Simulation summary

tricarbonyl(2,3-dimethylbutadiene)ruthenium adsorbed on bare TiN(100) (intact molecule, surface coverage 0.86 nm^-2) was studied in rev-vdW-DF2, where its min. d(O–Ti), adsorbate O to surface Ti equals 2.16 Å.